First-principles data

orthorhombic potassium tin trichloride (KSnCl3) [Pna2_1], (101) surface plane
functional: r2SCAN+rVV10
surface formation energy: 0.2 J m⁻²

orthorhombic TiMgCs2O4 [Pca2_1], (012) surface plane
functional: r2SCAN+rVV10
surface formation energy: 0.7 J m⁻²

MnIn2I4 [I-42m], (112) surface
functional: r2SCAN+U+rVV10
surface formation energy: 0.1 J m⁻²

Nb3N [Pnma], (111) surface
functional: r²SCAN
surface formation energy: 2.6 J m⁻²

tetragonal ZnCuLiTe2 [P-4m2], (001) surface plane
functional: r²SCAN
surface formation energy: 0.3 J m⁻²

orthorhombic Hf2AlScAg2Se8 [P222_1], (110) surface plane
functional: r²SCAN
surface formation energy: 0.4 J m⁻²

cubic TiAlLaSrO6 [F-43m], (211) surface plane
functional: r²SCAN
surface formation energy: 1.5 J m⁻²

trigonal Ba4Mn4CrO32S7 [P3], (02-21) surface plane
functional: r2SCAN+U
surface formation energy: 0.5 J m⁻²